{"formula": "cubic K₄ClF₃", "sg": "No. 221", "xc": "PET-OMAD-S (machine-learned potential)", "shear modulus (Hill average) [GPa]": 14.17, "Young's modulus (Hill average) [GPa]": 35.44, "highest zone-centre vibration of the computed cell [cm⁻¹]": 274.1, "energy of mixing from KCl and KF in the Fm-3m structure [meV/atom]": 94.37, "Poisson's ratio (Hill average)": 0.251, "longitudinal speed of sound in a polycrystal [km/s]": 4.318}
{"formula": "orthorhombic SiS2", "sg": "Ibam", "case": "+3.6% uniaxial strain along [100]", "xc": "PBE+D3(BJ)", "shear modulus (Hill average) [GPa]": 8.13, "Young's modulus (Hill average) [GPa]": 20.95, "energy relative to the unstrained cell [meV/atom]": 0.420, "uniaxial stress, positive in tension [GPa]": 0.206, "Poisson's ratio (Hill average)": 0.288}
{"formula": "trigonal SnSi₂", "sg": "No. 156", "xc": "PBEsol", "shear modulus (Hill average) [GPa]": 40.65, "Young's modulus (Hill average) [GPa]": 101.8, "elastic constant C11 [GPa]": 123.8, "elastic constant C12 [GPa]": 42.15, "elastic constant C13 [GPa]": 34.94, "elastic constant C33 [GPa]": 144.1}
{"formula": "tetragonal WMoC", "sg": "No. 109", "xc": "PET-OMat-S (machine-learned potential)", "shear modulus (Hill average) [GPa]": 158.1, "Young's modulus (Hill average) [GPa]": 396.2, "elastic constant C11 [GPa]": 601.7, "elastic constant C12 [GPa]": 108.2, "elastic constant C13 [GPa]": 161.6, "elastic constant C33 [GPa]": 376.4}
{"formula": "rhombohedral AlNbC₂", "sg": "No. 166", "xc": "PET-OMat-S (machine-learned potential)", "shear modulus (Hill average) [GPa]": 130.2, "Young's modulus (Hill average) [GPa]": 329.6, "elastic constant C11 [GPa]": 474.0, "elastic constant C12 [GPa]": 111.6, "elastic constant C13 [GPa]": 131.0, "elastic constant C33 [GPa]": 417.7}
{"formula": "hexagonal TiCuAl₂", "sg": "No. 187", "xc": "EAM (force field)", "shear modulus (Hill average) [GPa]": 28.26, "Young's modulus (Hill average) [GPa]": 76.37, "elastic constant C11 [GPa]": 144.7, "elastic constant C12 [GPa]": 81.59, "elastic constant C13 [GPa]": 53.65, "elastic constant C33 [GPa]": 115.6}
{"formula": "rock-salt NbC", "xc": "PBEsol", "shear modulus (Hill average) [GPa]": 206.2, "Young's modulus (Hill average) [GPa]": 509.7, "elastic constant C11 [GPa]": 681.4, "elastic constant C12 [GPa]": 141.6, "elastic constant C44 [GPa]": 172.1, "highest zone-centre vibration of the computed cell [cm⁻¹]": 593.4, "measured": "shear modulus 188 GPa (B1, 300 K), Young's modulus 580 GPa, C11 620 GPa (rock salt, single crystal), C12 200 GPa (rock salt, single crystal), C44 150 GPa (rock salt, single crystal)"}
{"formula": "hexagonal TiWAlC", "sg": "No. 187", "xc": "PET-OMAD-S (machine-learned potential)", "shear modulus (Hill average) [GPa]": 111.2, "Young's modulus (Hill average) [GPa]": 273.8, "elastic constant C11 [GPa]": 303.2, "elastic constant C12 [GPa]": 98.97, "elastic constant C13 [GPa]": 103.7, "elastic constant C33 [GPa]": 304.3}